DFT results

La5C2I9 (space group P-1) | HSE06 | theoretical electronic band gap: 2.00 eV
Ca2Pd5Cu2Ge (space group P4/mbm) | r2SCAN | theoretical electronic band gap: 0.00 eV
BiAuCl6 (space group P-1) | HSE06 | theoretical electronic band gap: 2.74 eV
Cu4PbP10 (space group R3m) | HSE06 | theoretical electronic band gap: 1.06 eV
ZrSbH (space group P-6m2) | HSE06 | theoretical electronic band gap: 0.06 eV
Mn4Cr3Se8 (space group R-3m) | HSE06 | theoretical electronic band gap: 0.00 eV
Na3NbF7 (space group Cm) | HSE06 | theoretical electronic band gap: 2.23 eV
Ba4TeSe3 (space group I4/mmm) | HSE06 | theoretical electronic band gap: 2.61 eV